Relaxed structures from a DFT study of Ge at the coincidence interface of Ru(0001) with N-terminated TiN(111)

They can include metastable forms and reference structures, such as a clean host or a free molecule. Learned potentials proposed many of the starting structures, and made any amorphous part.

A periodic cell (GeN52Ru95Ti39), relaxed in r2SCAN with the first 42 atoms held:
187
Lattice="10.8172 0 0 -5.4086 9.368 0 0 0 21.232" pbc="T T T"
Ti 9.142 0.447 17.533
Ti 2.053 4.12 17.533
Ti -0.006 6.266 17.526
Ti 2.904 6.96 17.526
Ti -2.039 8.423 17.533
Ti 0.849 9.133 17.526
Ti 4.146 1.973 17.613
Ti 7.047 2.635 17.568
Ti -0.863 3.334 17.613
Ti 4.995 4.84 17.568
Ti -2.886 5.515 17.568
Ti 5.872 7.684 17.613
Ti 1.249 1.207 17.658
N 6.658 4.33 18.434
N 5.812 1.442 18.498
N 8.687 2.13 18.496
N 3.737 3.673 18.496
N -1.236 5.042 18.498
N 4.58 6.506 18.498
N -3.269 7.188 18.496
N 1.652 5.78 18.646
N -0.401 7.94 18.646
N 2.496 8.638 18.646
N 2.963 0.699 18.653
N 0.832 2.946 18.653
N 5.36 9.345 18.653
Ru 1.287 4.35 20.306
Ru -1.457 8.971 20.306
Ru 3.917 9.037 20.306
Ru 2.669 1.918 20.371
Ru 5.381 1.933 20.412
Ru 8.085 2.048 20.424
Ru -0.076 2.082 20.371
Ru 3.967 4.235 20.424
Ru 6.658 4.33 20.426
Ru -1.445 4.423 20.412
Ru 2.571 6.641 20.393
Ru 5.22 6.634 20.412
Ru -2.897 6.708 20.424
Ru -0.116 6.714 20.393
Ru -4.254 8.991 20.371
Ru 1.291 9.004 20.393
Ru -0.11 0.433 1.208
Ru 2.593 0.417 1.206
Ru 5.291 0.413 1.22
Ru 8.012 0.427 1.209
Ru -1.442 2.773 1.248
Ru 1.259 2.766 1.206
Ru 3.949 2.75 1.239
Ru 6.66 2.773 1.248
Ru -2.817 5.11 1.25
Ru -0.088 5.105 1.219
Ru 2.599 5.104 1.213
Ru -4.177 7.461 1.24
Ru -1.462 7.454 1.209
Ru 1.247 7.45 1.209
Ru 3.947 7.467 1.224
Ru 5.307 5.102 1.251
Ru 1.251 4.326 3.35
Ru -0.11 6.67 3.337
Ru 2.598 6.663 3.342
Ru -1.46 9.003 3.339
Ru 1.246 9.009 3.337
Ru -0.101 1.987 3.355
Ru 2.602 1.976 3.354
Ru 5.308 1.976 3.356
Ru 8.005 1.986 3.355
Ru -1.457 4.335 3.358
Ru 3.954 4.32 3.358
Ru 6.655 4.325 3.371
Ru -2.817 6.667 3.35
Ru 5.292 6.662 3.359
Ru -4.167 9.006 3.352
Ru 3.943 9.015 3.35
Ru -0.106 0.399 5.482
Ru 2.596 0.424 5.499
Ru 5.294 0.423 5.521
Ru 8 0.412 5.499
Ru -1.47 2.753 5.503
Ru 1.244 2.767 5.488
Ru 3.939 2.764 5.497
Ru 6.636 2.769 5.5
Ru -2.82 5.099 5.501
Ru -0.101 5.107 5.506
Ru 2.591 5.104 5.518
Ru 5.307 5.107 5.512
Ru -4.162 7.445 5.495
Ru -1.462 7.444 5.512
Ru 1.241 7.446 5.507
Ru 3.95 7.452 5.522
Ru -0.113 1.964 7.561
Ru 2.582 1.984 7.604
Ru 7.967 1.989 7.617
Ru -1.472 4.313 7.603
Ru 1.241 4.312 7.623
Ru 3.968 4.335 7.638
Ru -2.816 6.628 7.633
Ru -0.108 6.663 7.634
Ru 2.592 6.671 7.643
Ru -4.157 8.997 7.594
Ru -1.473 9.001 7.622
Ru 1.228 8.996 7.639
Ru 3.943 9.018 7.626
Ru 5.293 1.99 7.657
Ru 6.652 4.313 7.676
Ru 5.304 6.654 7.653
Ru -0.06 0.34 9.66
Ru 7.971 0.318 9.7
Ru 5.288 0.443 9.707
Ru 2.607 0.475 9.661
Ge -1.497 2.614 9.696
Ru 1.165 2.76 9.675
Ru 3.861 2.846 9.682
Ru -0.128 5.097 9.698
Ru 2.546 5.137 9.689
Ru -4.052 7.449 9.685
Ru -1.422 7.45 9.687
Ru 1.222 7.425 9.698
Ru 3.978 7.447 9.701
Ru 6.517 2.732 9.833
Ru -2.735 5.014 9.807
Ru 5.299 5.193 9.814
N 6.659 4.334 11.296
N 5.863 1.435 11.478
N -1.251 5.07 11.475
N 1.656 5.795 11.472
N 4.552 6.486 11.475
N -0.381 7.948 11.454
N 2.509 8.652 11.491
N 10.787 0.041 11.643
N 2.925 0.698 11.624
N 8.827 2.22 11.592
N 0.849 2.902 11.65
N 3.734 3.577 11.581
N -3.338 7.25 11.577
Ti 4.608 0.235 12.549
Ti 7.541 0.972 12.529
Ti 2.514 2.382 12.51
Ti 5.425 3.101 12.513
Ti 0.422 4.601 12.532
Ti 3.307 5.267 12.532
Ti 6.211 6.028 12.497
Ti -1.668 6.777 12.532
Ti 4.143 8.173 12.547
Ti -3.77 8.901 12.506
Ti -0.375 1.708 12.592
Ti 8.36 3.896 12.572
Ti 1.253 7.458 12.569
N 4.173 1.941 13.846
N 7.075 2.663 13.811
N 5.006 4.816 13.807
N -2.912 5.54 13.815
N 0 6.257 13.824
N 2.921 6.973 13.827
N 5.833 7.686 13.847
N 0.846 9.15 13.821
N 9.158 0.484 13.862
N 1.262 1.209 13.908
N -0.835 3.388 13.868
N 2.076 4.098 13.857
N -2.064 8.427 13.851
Ti 5.83 1.437 15.036
Ti 3.752 3.624 15.038
Ti 6.658 4.338 15.013
Ti -1.224 5.068 15.043
Ti 1.672 5.802 15.038
Ti 4.567 6.505 15.035
Ti -3.312 7.203 15.031
Ti -0.39 7.926 15.041
Ti 2.478 8.649 15.038
Ti 2.921 0.735 15.071
Ti 8.725 2.168 15.051
Ti 0.829 2.907 15.083
Ti -5.404 9.366 15.086
N 7.497 0.965 16.243
N 5.407 3.131 16.213
N 8.327 3.853 16.216
N 3.324 5.292 16.238
N 6.243 6.021 16.214
N -1.657 6.747 16.242
N 4.584 0.249 16.254
N -0.4 1.688 16.289
N 2.494 2.402 16.286
N 0.42 4.58 16.259
N 1.251 7.455 16.264
N 4.162 8.171 16.257
N -3.744 8.909 16.287

A periodic cell (GeN52Ru95Ti39), relaxed in r2SCAN with the first 42 atoms held:
187
Lattice="10.8172 0 0 -5.4086 9.368 0 0 0 21.232" pbc="T T T"
Ti 9.142 0.447 17.533
Ti 2.053 4.12 17.533
Ti -0.006 6.266 17.526
Ti 2.904 6.96 17.526
Ti -2.039 8.423 17.533
Ti 0.849 9.133 17.526
Ti 4.146 1.973 17.613
Ti 7.047 2.635 17.568
Ti -0.863 3.334 17.613
Ti 4.995 4.84 17.568
Ti -2.886 5.515 17.568
Ti 5.872 7.684 17.613
Ti 1.249 1.207 17.658
N 6.658 4.33 18.434
N 5.812 1.442 18.498
N 8.687 2.13 18.496
N 3.737 3.673 18.496
N -1.236 5.042 18.498
N 4.58 6.506 18.498
N -3.269 7.188 18.496
N 1.652 5.78 18.646
N -0.401 7.94 18.646
N 2.496 8.638 18.646
N 2.963 0.699 18.653
N 0.832 2.946 18.653
N 5.36 9.345 18.653
Ru 1.287 4.35 20.306
Ru -1.457 8.971 20.306
Ru 3.917 9.037 20.306
Ru 2.669 1.918 20.371
Ru 5.381 1.933 20.412
Ru 8.085 2.048 20.424
Ru -0.076 2.082 20.371
Ru 3.967 4.235 20.424
Ru 6.658 4.33 20.426
Ru -1.445 4.423 20.412
Ru 2.571 6.641 20.393
Ru 5.22 6.634 20.412
Ru -2.897 6.708 20.424
Ru -0.116 6.714 20.393
Ru -4.254 8.991 20.371
Ru 1.291 9.004 20.393
Ru -0.098 0.436 1.204
Ru 2.601 0.416 1.204
Ru 5.302 0.413 1.218
Ru 8.022 0.427 1.208
Ru -1.43 2.776 1.235
Ru 1.267 2.765 1.209
Ru 3.958 2.751 1.235
Ru -2.805 5.112 1.246
Ru -0.08 5.106 1.222
Ru 2.61 5.104 1.211
Ru 5.313 5.104 1.246
Ru -4.166 7.463 1.235
Ru -1.452 7.453 1.211
Ru 1.257 7.451 1.209
Ru 3.956 7.466 1.221
Ru 6.67 2.774 1.251
Ru -0.077 1.987 3.35
Ru 5.33 1.978 3.348
Ru 8.032 1.989 3.347
Ru 1.272 4.328 3.341
Ru -0.088 6.668 3.34
Ru 2.619 6.665 3.341
Ru -1.443 9.002 3.336
Ru 1.268 9.009 3.339
Ru 3.972 9.011 3.332
Ru 2.617 1.977 3.351
Ru -1.437 4.337 3.356
Ru 3.974 4.322 3.355
Ru 6.676 4.328 3.359
Ru -2.794 6.671 3.351
Ru 5.314 6.667 3.351
Ru -4.146 9.01 3.353
Ru -0.067 0.418 5.496
Ru 2.634 0.428 5.498
Ru 5.335 0.404 5.487
Ru 8.038 0.389 5.474
Ru -1.411 2.772 5.473
Ru 1.271 2.765 5.495
Ru 3.959 2.778 5.475
Ru 6.682 2.769 5.495
Ru -2.759 5.112 5.49
Ru -0.078 5.1 5.523
Ru 2.633 5.109 5.515
Ru 5.326 5.117 5.491
Ru 3.989 7.446 5.513
Ru -4.124 7.452 5.498
Ru -1.423 7.452 5.511
Ru 1.276 7.452 5.512
Ru 5.304 1.967 7.546
Ru 8.073 1.955 7.527
Ru -0.076 1.981 7.607
Ru 2.635 1.994 7.608
Ru 1.29 4.321 7.625
Ru 4.02 4.338 7.645
Ru 6.694 4.37 7.588
Ru -2.761 6.647 7.636
Ru 2.636 6.675 7.649
Ru -4.109 9.013 7.616
Ru -1.408 9.017 7.619
Ru 4.001 9.008 7.601
Ru -1.431 4.319 7.666
Ru 5.356 6.65 7.652
Ru -0.056 6.662 7.651
Ru 1.281 9.013 7.656
Ge 6.682 2.758 9.453
Ru 8.079 0.311 9.699
Ru -0.045 0.374 9.664
Ru 2.681 0.488 9.664
Ru 5.372 0.506 9.738
Ru -1.512 2.655 9.686
Ru 1.221 2.759 9.661
Ru 3.926 2.857 9.708
Ru -0.069 5.082 9.726
Ru 2.608 5.14 9.693
Ru 4.037 7.427 9.684
Ru -4.005 7.456 9.687
Ru -1.349 7.492 9.684
Ru 1.292 7.452 9.727
Ru -2.676 5.098 9.821
Ru 5.377 5.168 9.841
N 6.648 4.397 11.442
N 1.613 5.784 11.445
N -1.267 5.077 11.473
N 4.515 6.488 11.483
N -0.419 7.923 11.497
N 2.453 8.638 11.488
N 10.765 0.032 11.634
N 2.885 0.696 11.643
N 5.796 1.407 11.583
N 8.719 2.179 11.591
N 0.84 2.917 11.628
N 3.702 3.587 11.582
N -3.381 7.249 11.603
Ti 4.566 0.214 12.545
Ti -0.432 1.73 12.503
Ti 2.482 2.382 12.521
Ti 5.387 3.099 12.506
Ti 8.295 3.877 12.507
Ti 6.165 6.033 12.51
Ti -1.708 6.763 12.531
Ti 4.106 8.177 12.542
Ti -3.805 8.906 12.525
Ti 7.48 0.961 12.551
Ti 0.39 4.599 12.565
Ti 3.271 5.273 12.55
Ti 1.223 7.448 12.582
N 7.049 2.661 13.829
N 4.977 4.82 13.82
N -2.93 5.536 13.835
N -0.024 6.251 13.833
N 2.896 6.972 13.829
N 0.812 9.131 13.844
N 9.134 0.48 13.859
N 1.227 1.214 13.901
N 4.145 1.936 13.864
N -0.858 3.375 13.851
N 2.054 4.096 13.857
N 5.804 7.696 13.864
N -2.096 8.417 13.874
Ti 5.808 1.432 15.049
Ti 8.723 2.167 15.046
Ti 3.728 3.626 15.047
Ti 6.642 4.338 15.018
Ti -1.238 5.059 15.048
Ti 1.655 5.796 15.048
Ti 4.543 6.512 15.041
Ti -0.413 7.911 15.045
Ti 2.463 8.643 15.048
Ti 10.798 0.009 15.079
Ti 2.906 0.733 15.081
Ti 0.817 2.897 15.076
Ti -3.336 7.214 15.054
N 7.485 0.966 16.241
N 5.395 3.128 16.216
N 8.313 3.851 16.215
N 3.313 5.291 16.244
N 6.229 6.019 16.219
N -1.673 6.739 16.244
N 4.57 0.247 16.259
N -0.413 1.691 16.289
N 2.481 2.398 16.289
N 0.407 4.573 16.26
N 1.24 7.454 16.268
N 4.15 8.176 16.26
N -3.759 8.908 16.289

A periodic cell (GeN52Ru95Ti39), relaxed in r2SCAN with the first 42 atoms held:
187
Lattice="10.8172 0 0 -5.4086 9.368 0 0 0 21.232" pbc="T T T"
Ti 9.142 0.447 17.533
Ti 2.053 4.12 17.533
Ti -0.006 6.266 17.526
Ti 2.904 6.96 17.526
Ti -2.039 8.423 17.533
Ti 0.849 9.133 17.526
Ti 4.146 1.973 17.613
Ti 7.047 2.635 17.568
Ti -0.863 3.334 17.613
Ti 4.995 4.84 17.568
Ti -2.886 5.515 17.568
Ti 5.872 7.684 17.613
Ti 1.249 1.207 17.658
N 6.658 4.33 18.434
N 5.812 1.442 18.498
N 8.687 2.13 18.496
N 3.737 3.673 18.496
N -1.236 5.042 18.498
N 4.58 6.506 18.498
N -3.269 7.188 18.496
N 1.652 5.78 18.646
N -0.401 7.94 18.646
N 2.496 8.638 18.646
N 2.963 0.699 18.653
N 0.832 2.946 18.653
N 5.36 9.345 18.653
Ru 1.287 4.35 20.306
Ru -1.457 8.971 20.306
Ru 3.917 9.037 20.306
Ru 2.669 1.918 20.371
Ru 5.381 1.933 20.412
Ru 8.085 2.048 20.424
Ru -0.076 2.082 20.371
Ru 3.967 4.235 20.424
Ru 6.658 4.33 20.426
Ru -1.445 4.423 20.412
Ru 2.571 6.641 20.393
Ru 5.22 6.634 20.412
Ru -2.897 6.708 20.424
Ru -0.116 6.714 20.393
Ru -4.254 8.991 20.371
Ru 1.291 9.004 20.393
Ru -0.11 0.433 1.206
Ru 2.593 0.415 1.21
Ru 5.292 0.41 1.22
Ru 8.012 0.425 1.22
Ru 3.949 2.746 1.239
Ru -1.44 2.771 1.238
Ru 1.256 2.761 1.21
Ru 6.66 2.769 1.247
Ru -2.816 5.107 1.246
Ru -0.087 5.102 1.222
Ru 2.599 5.102 1.214
Ru 5.304 5.099 1.248
Ru -1.462 7.45 1.209
Ru 1.246 7.446 1.208
Ru -4.175 7.459 1.236
Ru 3.945 7.461 1.221
Ru 1.251 4.318 3.348
Ru -2.814 6.658 3.349
Ru -0.109 6.659 3.341
Ru -1.461 8.995 3.34
Ru 1.246 9.003 3.341
Ru 3.947 9.008 3.342
Ru -0.103 1.979 3.364
Ru 2.599 1.97 3.36
Ru 5.309 1.968 3.362
Ru 8.008 1.98 3.353
Ru -1.457 4.33 3.355
Ru 3.952 4.312 3.353
Ru 6.654 4.322 3.358
Ru 2.596 6.657 3.353
Ru 5.297 6.652 3.351
Ru -4.167 9.001 3.351
Ru -0.1 0.407 5.488
Ru 2.597 0.415 5.496
Ru 5.293 0.411 5.514
Ru 7.999 0.401 5.516
Ru -1.459 2.748 5.49
Ru 1.231 2.748 5.504
Ru 3.94 2.752 5.499
Ru 6.63 2.76 5.49
Ru -2.811 5.082 5.506
Ru -0.111 5.089 5.523
Ru 2.592 5.102 5.516
Ru 5.307 5.096 5.498
Ru -4.158 7.433 5.495
Ru -1.454 7.433 5.511
Ru 1.244 7.425 5.505
Ru 3.949 7.419 5.494
Ru -0.126 1.948 7.615
Ru 2.584 1.972 7.609
Ru 5.29 1.972 7.649
Ru 7.965 1.98 7.574
Ru 1.246 4.301 7.62
Ru 3.962 4.318 7.626
Ru -2.806 6.618 7.631
Ru 5.31 6.642 7.634
Ru -4.151 8.986 7.595
Ru -1.465 8.989 7.615
Ru 1.233 8.978 7.627
Ru 3.961 8.972 7.575
Ru -1.471 4.29 7.65
Ru 6.654 4.305 7.662
Ru -0.089 6.649 7.662
Ru 2.591 6.67 7.667
Ge 8.042 0.317 9.645
Ru -0.047 0.342 9.66
Ru 5.277 0.449 9.728
Ru 2.622 0.46 9.653
Ru 9.259 2.584 9.7
Ru 1.165 2.743 9.664
Ru 3.866 2.839 9.689
Ru -0.147 5.054 9.7
Ru 2.557 5.116 9.687
Ru 5.337 5.142 9.727
Ru -4.055 7.431 9.686
Ru 4.032 7.372 9.719
Ru -1.425 7.453 9.677
Ru 6.539 2.744 9.786
Ru -2.751 5.011 9.784
Ru 1.221 7.39 9.838
N 6.674 4.34 11.354
N -0.372 7.96 11.443
N 5.877 1.435 11.493
N -1.234 5.112 11.481
N 1.658 5.824 11.462
N 4.529 6.492 11.511
N 2.501 8.69 11.461
N 10.78 0.035 11.631
N 2.927 0.699 11.626
N 8.77 2.205 11.641
N 0.864 2.926 11.633
N 3.726 3.599 11.575
N -3.337 7.256 11.578
Ti -0.394 1.729 12.509
Ti 2.516 2.385 12.509
Ti 5.427 3.11 12.471
Ti 8.369 3.913 12.507
Ti 0.43 4.617 12.544
Ti 3.303 5.28 12.547
Ti 6.207 6.031 12.466
Ti -1.661 6.796 12.54
Ti -3.774 8.912 12.51
Ti 4.612 0.251 12.553
Ti 7.525 0.995 12.621
Ti 1.255 7.475 12.6
Ti 4.143 8.182 12.563
N 4.171 1.947 13.844
N 7.068 2.671 13.825
N 5.004 4.823 13.811
N -2.908 5.541 13.812
N 0.001 6.268 13.831
N 2.916 6.984 13.833
N 5.829 7.694 13.845
N 0.837 9.15 13.836
N 9.164 0.492 13.872
N 1.253 1.219 13.896
N -0.832 3.392 13.858
N 2.075 4.107 13.856
N -2.07 8.435 13.855
Ti 3.745 3.623 15.038
Ti 6.659 4.333 14.997
Ti -1.22 5.077 15.043
Ti 1.672 5.808 15.043
Ti 4.566 6.515 15.04
Ti -3.322 7.215 15.037
Ti -0.392 7.934 15.042
Ti -0.003 0.015 15.075
Ti 2.92 0.732 15.074
Ti 5.819 1.438 15.05
Ti 8.739 2.178 15.056
Ti 0.834 2.909 15.073
Ti 2.476 8.655 15.052
N 7.497 0.973 16.245
N 5.406 3.136 16.213
N 8.329 3.861 16.215
N 3.326 5.292 16.238
N 6.242 6.025 16.211
N -1.662 6.747 16.24
N 4.578 0.253 16.26
N -0.399 1.695 16.291
N 2.493 2.404 16.285
N 0.42 4.581 16.257
N 1.25 7.459 16.269
N 4.163 8.177 16.258
N -3.747 8.912 16.287

A periodic cell (GeN52Ru95Ti39), relaxed in r2SCAN with the first 42 atoms held:
187
Lattice="10.8172 0 0 -5.4086 9.368 0 0 0 21.232" pbc="T T T"
Ti 9.142 0.447 17.533
Ti 2.053 4.12 17.533
Ti -0.006 6.266 17.526
Ti 2.904 6.96 17.526
Ti -2.039 8.423 17.533
Ti 0.849 9.133 17.526
Ti 4.146 1.973 17.613
Ti 7.047 2.635 17.568
Ti -0.863 3.334 17.613
Ti 4.995 4.84 17.568
Ti -2.886 5.515 17.568
Ti 5.872 7.684 17.613
Ti 1.249 1.207 17.658
N 6.658 4.33 18.434
N 5.812 1.442 18.498
N 8.687 2.13 18.496
N 3.737 3.673 18.496
N -1.236 5.042 18.498
N 4.58 6.506 18.498
N -3.269 7.188 18.496
N 1.652 5.78 18.646
N -0.401 7.94 18.646
N 2.496 8.638 18.646
N 2.963 0.699 18.653
N 0.832 2.946 18.653
N 5.36 9.345 18.653
Ru 1.287 4.35 20.306
Ru -1.457 8.971 20.306
Ru 3.917 9.037 20.306
Ru 2.669 1.918 20.371
Ru 5.381 1.933 20.412
Ru 8.085 2.048 20.424
Ru -0.076 2.082 20.371
Ru 3.967 4.235 20.424
Ru 6.658 4.33 20.426
Ru -1.445 4.423 20.412
Ru 2.571 6.641 20.393
Ru 5.22 6.634 20.412
Ru -2.897 6.708 20.424
Ru -0.116 6.714 20.393
Ru -4.254 8.991 20.371
Ru 1.291 9.004 20.393
Ru -0.107 0.437 1.208
Ru 2.594 0.42 1.208
Ru 5.292 0.415 1.216
Ru 8.015 0.433 1.205
Ru -1.44 2.777 1.237
Ru 1.258 2.768 1.208
Ru 3.95 2.752 1.237
Ru 6.662 2.776 1.244
Ru -2.815 5.113 1.244
Ru -0.087 5.106 1.215
Ru 2.601 5.104 1.205
Ru 5.307 5.105 1.244
Ru -4.175 7.465 1.237
Ru -1.463 7.457 1.205
Ru 1.248 7.454 1.214
Ru 3.949 7.471 1.216
Ru 8.012 1.997 3.344
Ru 1.255 4.329 3.341
Ru 3.959 4.324 3.345
Ru -2.817 6.67 3.344
Ru -0.109 6.671 3.333
Ru 2.603 6.669 3.332
Ru -1.461 9.008 3.342
Ru 1.25 9.019 3.333
Ru 3.949 9.022 3.341
Ru -0.1 1.993 3.354
Ru 2.602 1.982 3.354
Ru 5.313 1.99 3.35
Ru -1.461 4.337 3.351
Ru 6.657 4.33 3.358
Ru 5.302 6.664 3.35
Ru -4.167 9.015 3.354
Ru -0.105 0.424 5.498
Ru 2.603 0.431 5.498
Ru 5.278 0.445 5.484
Ru 8.02 0.433 5.482
Ru -1.461 2.761 5.498
Ru 1.242 2.773 5.498
Ru 3.944 2.778 5.497
Ru 6.652 2.776 5.507
Ru -2.812 5.107 5.508
Ru -0.106 5.084 5.484
Ru 2.598 5.1 5.482
Ru 5.31 5.113 5.507
Ru -4.152 7.457 5.498
Ru -1.467 7.462 5.482
Ru 1.246 7.454 5.492
Ru 3.978 7.469 5.483
Ru -0.124 6.646 7.54
Ru 2.632 6.671 7.539
Ru 1.232 9.046 7.54
Ru -0.108 1.981 7.612
Ru 2.594 1.995 7.612
Ru 5.3 2.016 7.637
Ru 7.982 1.98 7.639
Ru -1.479 4.315 7.637
Ru 1.255 4.333 7.614
Ru 3.957 4.358 7.639
Ru -2.789 6.655 7.639
Ru 5.329 6.662 7.637
Ru -4.154 9.017 7.612
Ru -1.46 9.007 7.615
Ru 3.946 9.021 7.615
Ru 6.655 4.331 7.682
Ge 1.247 7.454 9.482
Ru 7.964 0.288 9.712
Ru -0.088 0.371 9.663
Ru 2.638 0.471 9.663
Ru 5.274 0.523 9.675
Ru -1.508 2.655 9.69
Ru 1.191 2.784 9.663
Ru 3.877 2.871 9.689
Ru -0.174 5.039 9.674
Ru 2.5 5.221 9.71
Ru 4.048 7.431 9.673
Ru -4.038 7.468 9.69
Ru -1.316 7.486 9.711
Ru 6.587 2.734 9.792
Ru -2.745 5.07 9.79
Ru 5.305 5.191 9.792
N 6.659 4.33 11.315
N 5.847 1.419 11.483
N -1.23 5.086 11.484
N 4.542 6.49 11.482
N 10.789 0.03 11.637
N 2.91 0.691 11.637
N 8.779 2.183 11.593
N 0.867 2.905 11.637
N 3.737 3.569 11.593
N 1.687 5.77 11.579
N -3.356 7.242 11.591
N -0.426 7.919 11.578
N 2.488 8.674 11.578
Ti 4.594 0.217 12.543
Ti 7.528 0.975 12.546
Ti -0.393 1.722 12.522
Ti 2.517 2.375 12.521
Ti 5.425 3.089 12.49
Ti 8.352 3.884 12.489
Ti 0.438 4.6 12.543
Ti 3.318 5.258 12.544
Ti 6.202 6.023 12.491
Ti -1.685 6.763 12.547
Ti 4.128 8.178 12.542
Ti -3.781 8.896 12.522
Ti 1.25 7.455 12.619
N 7.07 2.663 13.818
N 5.008 4.809 13.818
N -2.92 5.521 13.818
N -0.005 6.245 13.847
N 2.924 6.971 13.847
N 0.83 9.145 13.848
N 9.159 0.486 13.872
N 1.249 1.208 13.907
N 4.171 1.934 13.856
N -0.839 3.376 13.857
N 2.078 4.087 13.873
N 5.825 7.683 13.855
N -2.08 8.419 13.873
Ti 5.82 1.43 15.045
Ti 8.731 2.171 15.05
Ti 3.75 3.616 15.049
Ti 6.659 4.331 15.009
Ti -1.229 5.056 15.044
Ti 4.565 6.507 15.044
Ti 0 0.001 15.081
Ti 2.917 0.73 15.082
Ti 0.829 2.893 15.082
Ti 1.672 5.794 15.059
Ti -3.325 7.207 15.05
Ti -0.4 7.917 15.06
Ti 2.476 8.65 15.059
N 7.494 0.967 16.245
N 5.406 3.129 16.218
N 8.325 3.847 16.218
N 3.326 5.289 16.245
N 6.243 6.016 16.218
N -1.664 6.737 16.245
N 4.579 0.248 16.261
N -0.403 1.688 16.289
N 2.491 2.398 16.289
N 0.416 4.572 16.261
N 1.249 7.453 16.272
N 4.162 8.172 16.262
N -3.749 8.905 16.29
